ZnAs2(100) with a GaAs(100) overlayer by r2SCAN+rVV10 -> separation work 1.15 J/m², shortest interatomic distance across the interface 2.41 angstrom, interface dipole potential 1.07 eV
AlAs(110) with an AlP(110) overlayer by r2SCAN+rVV10 with HSE06 band edges -> valence-band offset (AlP minus AlAs) -0.736 eV, conduction-band offset (AlP minus AlAs) -0.450 eV